We ran optB88-vdW//rev-vdW-DF2 on SiF2I2(ads) → SiF2I(ads) + I(ads) on Si-terminated tetragonal WSi2(112) (remark: not checked against measurements) and found that its reaction energy for separately adsorbed reactants and products is -1.50 eV. We ran B2GP-PLYP-D3(BJ)//ωB97X-D3(BJ) on gaseous Al(SH) (name: (sulfanyl)aluminium) (remark: not checked against measurements) and found that its vertical IE is 8.49 eV, its adiabatic ionization energy is 8.46 eV and its E(neutral) − E(anion) with both at the neutral equilibrium geometry is 0.16 eV.